MACE-MPA-0 (machine-learned potential) predicts that Fe8 Ni3 Pt1 (P-3m1, No. 164) has a frequency of the lowest Γ-point optical mode (negative values denote imaginary frequencies) of 20.97 cm⁻¹.